Calculated properties

| compound | symmetry | method | shear modulus [GPa] | Young's modulus [GPa] |
|---|---|---|---|---|
| Mn2PtO6 | No. 58 | r2SCAN+U | 107 | 279 |
| BaPbLa2Ga2O8 | P21 | DFT-r2SCAN | 46 | 119 |
| HfMo2O8 | Pmn21 | r2SCAN+rVV10 | 27 | 72 |
| HfOs2 Laves phase | - | DFT-r2SCAN | 98 | 263 |
| YbOs3PtSb12 | No. 148 | DFT-r2SCAN | 65 | 161 |
| Bi2Ir2Te3 | R-3m | r2SCAN+D4 | 15 | 41 |
| Sc3PS3 | No. 221 | r2SCAN+rVV10 | 64 | 158 |
| K2LiAsO4 | P21/c | DFT-PBEsol | 12 | 32 |
| PbAlAsO6 | No. 149 | r2SCAN+rVV10 | 106 | 268 |
| Ti2TaVC4 | No. 119 | DFT-r2SCAN | 222 | 531 |
| lead monoxide (PbO) | No. 72 | DFT-r2SCAN | 10 | 26 |
| MgCoAlO4 | P4122 | r2SCAN+U | 98 | 253 |
| Cs4MgBi2 | No. 14 | DFT-r2SCAN | 5 | 12 |
| ordered In0.5Ga0.5P | No. 33 | DFT-r2SCAN | 44 | 110 |
| ordered AgGeSbSe2.5S0.5 | No. 7 | DFT-r2SCAN | 15 | 37 |
| InSiAsSe | No. 160 | r2SCAN+rVV10 | 20 | 50 |